First-principles data

Q: What does rev-vdW-DF2 give for an ordered monolayer of the amine C12H27N (R-NH2 → RNH2*, R = dodecyl) on clean rutile SnO2(110) (remark: not checked against measurements; sensitive to the slab's thickness; a small difference, which magnifies errors; at one density or more, not every molecule is bonded to the surface)?
A: The reaction energy per added molecule (on going from 3.11 to 4.66 per nm², negative if favourable) is -1.3 eV.

Q: What does PBEsol on HSE06 geometries give for the carbon-calcium pair (C_O–Ca_Al) in sapphire (Al2O3) (charge 0, spin 1/2, about C1 symmetry, nucleus: Al with 5 O at 1.85 to 1.99 Å and 1 C at 2.14 Å, 2.14 Å from the atom with the most spin) (remark: this charge is never the stable one)?
A: The quadrupole coupling eQVzz/h of ²⁷Al is -3.09 MHz and the net spin on the atom (in its Voronoi cell) is 0.049 electrons.

Task: estimate the B2GP-PLYP-D3(BJ)//ωB97X-D3(BJ) result for the gas-phase dissociative ionization e⁻ + Sn(OH)(iPr-amd) → Sn(OH) + iPr-amd⁺ (rearranged) + 2 e⁻ (iPr-amd: N,N'-diisopropylacetamidinato) (remark: not checked against measurements).
Answer: thermochemical threshold energy at 0 K 9.16 eV

Task: estimate the DD-RSH-CAM result for an interstitial argon atom (Ar_i) in molybdite (MoO3) (remark: the guest may have taken a host atom's site).
Answer: distance from the Ar atom to its nearest neighbour, Mo (charge -1) 2.61 Å

Task: estimate the r2SCAN result for an Ge atom dissolved interstitially in amorphous In2O3 (charge: +4, configurational average over supercells) (remark: a learned potential made the glass).
Answer: Bader charge of Ge (at the start of migration) 2.45 e, net spin moment (at the start of migration) 0.0 μB, distance from Ge to its nearest atom (at the start of migration) 1.75 Å and strain energy of the glass (at the start of migration) 6.37 eV

Task: estimate the HSE06 ΔSCF on r²SCAN+rVV10 geometries result for an O atom (in C6H15O3Ti; bonded to H and Ti; accepting an H bond from O) of the adsorbed product of the step O-Ti(OiPr)3* + H2O → O-Ti(OH)(OiPr)2* + iPrOH (earlier: Ti(OiPr)4 binds at O-H and loses OiPr as iPrOH) on amorphous InGaZnO4 with 6.9 OH per nm² (coverage 0.86 per nm²) (remark: not checked against measurements; one small patch, and a learned potential made the glass; the surface is metastable, as it has a lower form; the product may have lower forms).
Answer: core-level O 1s binding-energy shift (relative to O bonded to 2 H in gaseous H2O) -3.96 eV

Task: estimate the r²SCAN+rVV10 on rescaled rev-vdW-DF2 geometries result for chlorine ingress at the Al/Ru-terminated (110) face of RuAl (1.3 Cl·nm⁻², most stable surface site → most stable 2.15–4.3 Å subsurface site) (remark: not checked against measurements; the slab may have a lower magnetic state; the saddle leads to a state with a displaced host atom).
Answer: overall barrier (without zero-point energy) 7.24 eV

Task: estimate the RPBE//rev-vdW-DF2 result for RuCl2(ads) → RuCl(ads) + Cl(ads) over Si-precovered (14.4 per nm²) Ru/Si-terminated RuSi(110) of the CsCl type (periodic surface cell of 0.97 square nanometres) (remark: the surface itself rearranges; an adsorbed state may be short-lived; the saddle has no imaginary mode on a rigid slab; a lower path, on which other bonds change too, may exist).
Answer: activation barrier from the adsorbed reactant 0.56 eV